Calculated properties

- Mg2Cu3 (Cmce): DFT (r2SCAN) width of hyperbolic range 0.00 eV, mean interband ε2 from 800 to 2500 nm 43
- Nb2S3 (C2/m): DFT (r2SCAN) shear modulus 54.7 GPa, Young's modulus 137 GPa, Poisson ratio 0.25, density 5.19 g/cm³, hydrostatic bulk modulus 90.1 GPa, universal anisotropy index 1.1; vs measured: Nb2S3 (phase not stated): density 5.9 g/cm³ (pycnometry)
- HfRh6Ga5 (Cmmm): DFT (r2SCAN) permittivity at 633 nm (ε1) 6.6, permittivity at 633 nm (ε2) 15
- Y4AlTe (Pnma): DFT (r2SCAN) electrons per atom (filled shells, Te 5p) 4.5, band centre from the Fermi level (filled shells, Te 5p) -4.15 eV
- Sr2NdCu2GaO7 (Ima2): r2SCAN+U field gradient Vzz (Sr) -3.25 ×10²¹ V/m², field gradient's asymmetry (Sr) 0.73, quadrupole coupling size (Sr) 24.0 MHz, highest NQR line (Sr) 3.82 MHz, field gradient Vzz (Cu) -11.3 ×10²¹ V/m², field gradient's asymmetry (Cu) 0.04
- colquiriite-type LiCaCrF6: r2SCAN+U mean Bader basin volume (Li) 2.9 Å³, mean Bader basin volume (Ca) 12.0 Å³, mean Bader basin volume (Cr) 7.4 Å³, mean Bader basin volume (F) 14.6 Å³
- Co3Fe(PO4)4 (Pm): r2SCAN+U electron mass (normal to the bc plane) 8.2 m_e
- SrCdPF (P4/nmm): hybrid DFT (HSE06) calculated least direct gap 2.01 eV, calculated band gap with spin-orbit coupling 2.00 eV
- MnHClF2 (P21/m): r2SCAN+U+rVV10 magnetic moment 0.00 μB per atom
- CsFeCl4 (Pnma): r2SCAN+U+rVV10 shifted to the HSE06 gap refractive index at long wavelengths 1.73, electronic permittivity 2.99, refractive index at 589 nm 1.78, birefringence at long wavelengths 0.018, birefringence at 589 nm 0.020, Abbe number 18
- Tl2CaMgCl6 (C2/m): r2SCAN with spin–orbit coupling valence spin splitting 0.00 meV, valence spin splitting coefficient α 0.00 eV Å, conduction spin splitting 0.00 meV, conduction spin splitting coefficient α 0.00 eV Å
- Mg3Ga4Ge2 (P-62m): DFT (r2SCAN) formation energy -0.08 eV per atom